Crystal & Symmetry & System & Theory & Surface energy σ [J/m^2] & experiment \\
\hline
4H-Ag & P63/mmc & (10-10) surface, ending in Ag over 2 Ag & DFT (r2SCAN) & 0.96 & Ag (Fm-3m): mean surface energy 1.14 J/m² (crystal-vapour) \\
palladium arsenide (Pd$_{3}$As) & No. 82 & (100) surface, Pd-terminated, with As beneath & DFT (r2SCAN) & 1.20 & - \\
barium zinc sulfide (Ba$_{2}$ZnS$_{3}$) & No. 62 & (100) surface, terminated by half a layer of Ba, with S beneath & r²SCAN+rVV10 & 0.86 & - \\
Sc3Au2Ga4 & C2/m & (31-3) surface, ending in Sc3Au2Ga4 over Sc3Au2Ga4 & DFT (r2SCAN) & 1.45 & - \\
Sr-Pt-Al compound SrPt$_{2}$Al$_{2}$ & No. 139 & (103) surface, Al-terminated, with Pt beneath & DFT (r2SCAN) & 1.06 & - \\
iron germanide (FeGe$_{2}$) & No. 12 & (20-1) surface, Ge-terminated, with Ge and Fe beneath & DFT (r2SCAN) & 0.92 & - \\
SrCd2As2 & P-3m1 & (0001) surface, ending in Cd over As & r²SCAN+rVV10 & 0.66 & - \\
titanium phosphide (Ti$_{4}$P$_{3}$) & No. 220 & (100) surface, terminated by half a layer of P, with 2 Ti beneath & DFT (r2SCAN) & 1.57 & - \\
Cs3BiO3 & P213 & (110) surface, ending in O over CsO2 & r²SCAN+rVV10 & 0.33 & - \\
Ca3Zn & Cmcm & (100) surface, ending in Ca3Zn over Ca3Zn & DFT (r2SCAN) & 0.61 & - \\
huanghoite (BaCeC$_{2}$O$_{6}$F) & - & (0001) surface, terminated by half a layer of Ba, with F beneath & r²SCAN+U & 0.69 & - \\
CaRh2Sn2 & P4/nmm & (101) surface, ending in half a plane of Ca over RhSn & DFT (r2SCAN) & 1.11 & - \\